Calculated properties

At the DFT-r2SCAN level, intermetallic Sc6HfZr5 (space group C2/m, No. 12) shows a spectral extent of optical hyperbolicity of 0.00 eV and an avg. Im ε_inter for λ from 800 to 2500 nm of 41.
At the r2SCAN+U level, Mg6ZnCrO8 (magnesium zinc chromium oxide) (space group P4/mmm, No. 123) shows a spectral extent of optical hyperbolicity of 0.91 eV and an avg. Im ε_inter for λ from 800 to 2500 nm of 1.5.
At the DFT-r2SCAN level, intermetallic Hf4FeAl (space group P4/mcc, No. 124) shows a spectral extent of optical hyperbolicity of 0.00 eV and an avg. Im ε_inter for λ from 800 to 2500 nm of 39.
At the DFT-r2SCAN level, LaAuGaAl2 (space group Imm2) shows a spectral extent of optical hyperbolicity of 0.00 eV and an avg. Im ε_inter for λ from 800 to 2500 nm of 37.
At the DFT-r2SCAN level, intermetallic ScPt3Zn2 (space group P-3m1, No. 164) shows a spectral extent of optical hyperbolicity of 0.00 eV and an avg. Im ε_inter for λ from 800 to 2500 nm of 29.
According to DFT-r2SCAN, intermetallic ScZr2Rh3 (space group P4/mmm, No. 123) has a spectral extent of optical hyperbolicity of 0.00 eV and an avg. Im ε_inter for λ from 800 to 2500 nm of 26.
At the DFT-r2SCAN level, LaZn2Ga5 (space group Immm) shows a spectral extent of optical hyperbolicity of 0.00 eV and an avg. Im ε_inter for λ from 800 to 2500 nm of 69.
At the DFT-r2SCAN level, La2Rh12Si7 (lanthanum rhodium silicide) (space group P-6, No. 174) shows a spectral extent of optical hyperbolicity of 0.00 eV and an avg. Im ε_inter for λ from 800 to 2500 nm of 41.
At the r2SCAN+rVV10 level, AgTiTe3 (silver titanium telluride) (space group P2_1/m, No. 11) shows a spectral extent of optical hyperbolicity of 0.00 eV and an avg. Im ε_inter for λ from 800 to 2500 nm of 22.
According to DFT-r2SCAN, intermetallic CaScPt2Ga4 (space group Amm2, No. 38) has a spectral extent of optical hyperbolicity of 0.00 eV and an avg. Im ε_inter for λ from 800 to 2500 nm of 27.
According to DFT-r2SCAN, Cu2ZnGaS4 (copper zinc gallium sulfide) (space group I-42m, No. 121) has a spectral extent of optical hyperbolicity of 0.06 eV and an avg. Im ε_inter for λ from 800 to 2500 nm of 3.3.
According to DFT-r2SCAN, intermetallic ZrPd6Al5 (space group Cmmm, No. 65) has a spectral extent of optical hyperbolicity of 0.00 eV and an avg. Im ε_inter for λ from 800 to 2500 nm of 33.
At the DFT-r2SCAN level, HfNi9Ge2 (hafnium nickel germanide) (space group P4/mmm, No. 123) shows a spectral extent of optical hyperbolicity of 0.00 eV and an avg. Im ε_inter for λ from 800 to 2500 nm of 51.
At the DFT-r2SCAN level, intermetallic Sc2IrAu (space group P4/mmm, No. 123) shows a spectral extent of optical hyperbolicity of 0.00 eV and an avg. Im ε_inter for λ from 800 to 2500 nm of 26.
At the DFT-r2SCAN level, intermetallic Y3PdGa12 (space group P4/mmm, No. 123) shows a spectral extent of optical hyperbolicity of 0.00 eV and an avg. Im ε_inter for λ from 800 to 2500 nm of 60.
At the r2SCAN+rVV10 level, In2TeCl (space group Pmmn, No. 59) shows a spectral extent of optical hyperbolicity of 0.69 eV and an avg. Im ε_inter for λ from 800 to 2500 nm of 2.0.